rhombohedral Y₈GaSb₃Te₄ (space group R-3m) by r²SCAN → density of states within about 0.4 eV of the Fermi energy 0.284 states/eV per atom
tetragonal Hf₂RuSi₂ (space group P4/mbm), (100) surface, 15.6 Å film by r2SCAN+SOC → density of states within about 0.2 eV of the Fermi energy 0.487 states/eV per atom
MoP, (110) film, about 8 Å thick, with As for the outermost P by DFT-LDA → workfunction 4.72 eV
monoclinic Cr₂MnZnF₈ (space group C2/m), (100) surface, 10.2 Å film by GGA-PBEsol (remark: not the ground state) → specific surface energy 0.50 J/m²